Computed values

Task: estimate the r2SCAN result for Hf2V4AsP (C2/m) (2 + 2 superlattice).
Answer: mean interatomic distance between phosphorus and its 9 nearest neighbouring atoms 2.499 angstrom and mean interatomic distance between arsenic and its 9 nearest neighbouring atoms 2.551 angstrom